Within MACE-MPA-0 (machine-learned potential), Ge<sub>2</sub>As<sub>2</sub>O in Cmc2<sub>1</sub> is found to have a cell volume per atom of 22.4 A^3/atom.
Within DFT (LDA), a nanosheet of GaS in R-3m (3 layers thick) is found to have an E<sub>vac</sub> − E<sub>CBM</sub> of 4.16 eV.
Within PBE+D3(BJ), a nanosheet of Ti<sub>4</sub>S<sub>4</sub>TeSe<sub>3</sub> in P3m1 (3 layers thick) is found to have a work function Φ of 5.40 eV.
In experiments on Al2O3 (phase not stated), the electron affinity is 1.35 eV. The (100) surface of θ-Al2O3 in C2/m (17.4 Å film) was studied in DFT-PBE, where its E<sub>vac</sub> − E<sub>CBM</sub> equals 2.57 eV.
Na substituting for Mg (site 2 of 2) in MgZnO2 in Pmmn (25% Na) was studied in DFT-PBE, where its net spin magnetic moment per cell equals 0.945 μB and its highest spin moment of any atom equals 0.152 μB.
Within DFT-r2SCAN, the (111) L12 HfAl<sub>3</sub> surface (film thickness 21.1 Å) is found to have a work function Φ of 4.41 eV.
A nanosheet of Sn<sub>3</sub>MgO<sub>4</sub> in Amm2 (2 layers thick) was studied in vdW-DF (remark: doubtful), where its electron effective mass m* equals 0.45 m₀.
Within WC, a neutral hydrogen interstitial in Tl<sub>4</sub>CdOCl<sub>4</sub> in I4/mmm (calculated in a cell of 30 atoms) is found to have a theoretical largest energy gap near the Fermi level of 2.411 eV and a theoretical energy gap between occupied and unoccupied states of 0.000 eV.
Within optB86b-vdW, a neutral silicon vacancy (next to 4 Hf and 4 Si) in ZrSi2-type HfSi<sub>2</sub> (calculated in a cell of 30 atoms) is found to have a density of states within about 0.4 eV of the Fermi energy of 0.256 states/eV per atom.
As measured, TiC (Fm-3m) has a mean surface energy of 1.19 J/m² (polycrystal). Within MACE-MPA-0 (machine-learned potential), the (110) surface of rock-salt TiC in Fm-3m (6.1 Å film) is found to have a γ<sub>surf</sub> of 3.43 J/m^2.
A neutral silicon vacancy in MoNiSi in F-43m (relative to the pure elements, supercell of 24 atoms) was studied in DFT-PBEsol, where its E<sub>form</sub> equals 2.65 eV.
Within DFT-PBE, Rb<sub>2</sub>FCl in Pma2 is found to have a lattice parameter a of 6.301 Å, a cell parameter along the b axis of 6.451 Å, a unit-cell edge length c of 6.505 Å, a mass per unit volume of 2.831 g cm⁻³, a ⟨d<sub>NN</sub>⟩ of 2.856 Å and an average Rb nearest-neighbor distance of 2.757 Å.
Within DFT-PBEsol, Ta6Mo in C2/m is found to have a theoretical bandgap energy of 0.00 eV.
D023 ZrAl<sub>3</sub> was studied in r2SCAN+D3(BJ), where its density of states within about 0.2 eV of the Fermi energy equals 0.249 states/eV per atom.
A nanosheet of LiOH in P4/nmm (2 layers thick) was studied in DFT-PBE, where its IP equals 4.94 eV.
Within DFT-PBE, CdHgZn<sub>2</sub>Se<sub>4</sub> in Pm is found to have a formation energy referenced to the R3m phases of CdZnSe<sub>2</sub> and HgZnSe<sub>2</sub> of 0.608 meV atom⁻¹.
Al<sub>3</sub>In in I4/mmm was studied in DFT-PBEsol, where its density of states within about 0.4 eV of the Fermi energy equals 0.424 states/eV per atom, its Γ-point frequency of the computational cell's topmost phonon branch equals 240.1 cm-1, its intraband plasma frequency ω<sub>p</sub> (isotropic average) equals 12.23 eV, its bare in-plane plasma frequency ω<sub>p</sub>,ab equals 12.08 eV, its ω<sub>p</sub> ∥ c equals 12.53 eV and its bulk resistivity × MFP, directional mean equals 5.257 10⁻¹⁶ Ω m².
ZrTiLi2 in Imma was studied in DFT-PBE (remark: doubtful: it includes the strain energy of another functional's geometry), where its formation energy referenced to the P4/nmm phases of ZrLi and TiLi equals 12.35 meV atom⁻¹.
A nanosheet of Hf<sub>2</sub>ZrSe<sub>2</sub>S<sub>4</sub> was studied in DFT-PBE, where its IP equals 5.87 eV.
LiCaMg<sub>3</sub>B<sub>3</sub>N<sub>6</sub> in R-3m was studied in DFT-PBEsol, where its Γ-point frequency of the computational cell's topmost phonon branch equals 1815 cm-1.
As measured, SiO2 (amorphous) has an electron affinity of 0.9 eV (298 K). Within DFT (LDA), the (010) surface of SiO2 in Cc (13.2 Å film) is found to have an E<sub>vac</sub> − E<sub>CBM</sub> of 5.38 eV.
the (100) CoNiSi<sub>4</sub> surface in C2/m (film thickness 12.4 Å) was studied in DFT (LDA) (remark: doubtful: it includes the strain energy of another functional's geometry), where its γ<sub>surf</sub> equals 1.63 J/m^2.
Neutral silicon on the germanium site (site 3 of 4) in Ge<sub>4</sub>SiC in P3m1 (relative to the pure elements, supercell of 24 atoms) was studied in r2SCAN+rVV10 (remark: doubtful: it includes the strain energy of another functional's geometry), where its E<sub>form</sub> equals -0.04 eV.
A (0001) film of Mg3Sn (about 10 Å thick, with In for the outermost Mg) was studied in DFT (LDA) (remark: doubtful), where its density of states within about 0.2 eV of the Fermi energy equals 0.484 states/eV per atom.
Within DFT-r2SCAN, a neutral Ge-on-As antisite in chalcopyrite CdGeAs2 in I-42d (32-atom cell) is found to have an average nearest-neighbor outward relaxation at the defect site of -0.012 Å and a maximum host-atom displacement Δr<sub>max</sub> of 0.056 Å.
the (0001) hexagonal Gd<sub>2</sub>O<sub>3</sub> surface (film thickness 17.9 Å) was studied in DFT-PBE, where its highest spin moment of any atom equals 6.772 μB.
In substituting for Pb in tetragonal PbTiO3 in P4mm (25% In) was studied in AM05, where its net spin magnetic moment per cell equals 0.969 μB and its highest spin moment of any atom equals 0.164 μB.
A bromine atom occupying a sulfur lattice site (next to 1 Hg and 3 Zn) in HgZnS<sub>2</sub> in P6<sub>3</sub>mc (1-in-16 replacement) was studied in DFT-r2SCAN, where its substitution energy equals 0.87 eV.
Neutral boron on the tellurium site in a sheet of B<sub>2</sub>S<sub>2</sub>Te (relative to the pure elements, supercell of 35 atoms) was studied in DFT-PBE, where its E<sub>form</sub> equals -0.94 eV.
Experiment gives Ag (Fm-3m) a mean surface energy of 1.14 J/m² (crystal-vapor). the (11-20) Ag surface in R-3m (film thickness 5.7 Å) was studied in PET-OMAD-S (machine-learned potential), where its γ<sub>surf</sub> equals 1.20 J/m^2.
Within DFT-PBEsol, the (100) Hg<sub>2</sub>ZnSeTe<sub>2</sub> surface in Imm2 (film thickness 6.6 Å) is found to have a γ<sub>surf</sub> of 0.24 J/m^2.
Within DFT-PBE, Ir<sub>2</sub>Si<sub>3</sub> in P-3m1 is found to have a density of states within about 0.4 eV of the Fermi energy of 0.242 states/eV per atom.